First-principles data

vacancy-ordered double perovskite K<sub>2</sub>PtBr<sub>6</sub>(111) surface, film thickness 18.3 Å
functional: LDA
theoretical VBM–CBM gap: 1.10 eV

NbMoSe4 (space group Cm), sheet, 1 layer
functional: r2SCAN+D3(BJ)
ΔE<sub>f</sub>: -0.76 eV atom⁻¹

Zr<sub>2</sub>TiSnN<sub>4</sub>Cl<sub>4</sub> (space group Fmm2, #42), neutral Ti-on-Zr antisite, periodic cell with 36 atoms
functional: PBE+D3(BJ)
theoretical largest eigenvalue gap in the neighborhood of the Fermi level: 1.309 eV
theoretical energy of the lowest unoccupied state relative to the highest occupied state: 1.309 eV

SrNi<sub>2</sub>As<sub>2</sub> (space group I4/mmm, #139)
functional: GGA-PBE
DOS within ~0.2 eV of E<sub>F</sub>: 0.638 states/eV per atom

ZrCoH<sub>3</sub>(100) surface (space group Cmcm, #63), film thickness 3.5 Å
functional: LDA
net spin moment: 0.22 μ_B/atom

SnPtS<sub>4</sub> (space group P-3m1, #164), Sb on the Sn site, +2% biaxial strain in the (0001) plane, 1/4 doping
functional: rev-vdW-DF2
remark: doubtful: it includes the strain energy of another functional's geometry
energy of substitution: 1.00 eV

In5Al3P2Sb6 (space group Pm)
functional: GGA-PBEsol
K<sub>0</sub>: 49 GPa

KP2 (space group Fd-3m)
functional: GGA-PBE
average volume per atom: 20.5 Å3/atom

tetragonal LaC<sub>2</sub> (space group I4/mmm, #139), neutral C self-interstitial, 24-atom host supercell, C-rich regime
functional: r²SCAN
formation energy: 1.60 eV

Ti<sub>3</sub>CN<sub>2</sub> (space group P2<sub>1</sub>/m, #11)
functional: LDA
remark: doubtful: it includes the strain energy of another functional's geometry
ΔE<sub>f</sub>: -1.83 eV atom⁻¹

Hf<sub>2</sub>CN(11-20) surface (space group R-3m, #166), film thickness 4.8 Å
functional: GGA-PBE
work function Φ: 3.11 eV

HfTiSSe3 (space group C2/m)
functional: rev-vdW-DF2
DOS within ~0.4 eV of E<sub>F</sub>: 0.251 states/eV per atom

Pt3S3TeSe2, sheet
functional: LDA+SOC
remark: doubtful
ionisation energy: 5.35 eV

TiSi<sub>2</sub>O<sub>6</sub> (space group C222, #21), N on the O site (next to 2 Si), 4.17% N-doped
functional: HSE
theoretical energy of the lowest unoccupied state relative to the highest occupied state: 2.594 eV
net spin magnetisation per cell: 1 μ_B
largest atomic spin magnetic moment: 0.533 μ_B

VW<sub>2</sub>N<sub>3</sub>(010) surface (space group Amm2, #38), film thickness 7.1 Å
functional: r2SCAN+SOC
theoretical VBM–CBM gap: 0.00 eV

CuSn<sub>4</sub>(110) surface (space group Ccce, #68), film thickness 11.1 Å
functional: MACE-MPA-0 (machine-learned potential)
specific surface energy: 0.36 J/m^2

NaLi<sub>3</sub>Cu<sub>4</sub>O<sub>4</sub> (space group Imm2, #44)
functional: GGA-PBEsol
ΔE<sub>f</sub>: -1.10 eV atom⁻¹

Si<sub>2</sub>GeC (space group Cm, #8)
functional: PET-MAD-S 1.6 (machine-learned potential)
average volume per atom: 15.0 Å3/atom

Heusler NbRu<sub>2</sub>Al
functional: GGA-PBEsol
remark: doubtful: it includes the strain energy of another functional's geometry
ΔE<sub>f</sub>: -0.63 eV atom⁻¹

ordered AlP<sub>0.4</sub>As<sub>0.6</sub>(100) surface (space group I-4m2, #119), film thickness 7.9 Å
functional: WC
remark: doubtful: it includes the strain energy of another functional's geometry
specific surface energy: 0.90 J/m^2

TaMo4 (space group Fmmm), (010) surface, 6.7 Å film
functional: GGA-PBE
DOS within ~0.2 eV of E<sub>F</sub>: 0.996 states/eV per atom

CaF2-type CoSi<sub>2</sub>(111) surface, film thickness 18.4 Å
functional: GGA-PBEsol
mean distance to the closest neighbouring atom: 2.291 Å
film thickness measured between the outermost atomic centers: 16.73 Å
min. internuclear distance: 2.272 Å

KYF2I2 (space group R3m)
functional: HSE
theoretical lowest direct bandgap: 1.451 eV

Cd<sub>4</sub>Hg<sub>2</sub>SSe<sub>5</sub> (space group P3m1, #156), As on the Se site (site 2 of 5), site fraction 1/15
functional: GGA-PBE
remark: doubtful: the moment doesn't fit the electron count, so bands are partly filled on this k-mesh
theoretical energy of the lowest unoccupied state relative to the highest occupied state: 0.000 eV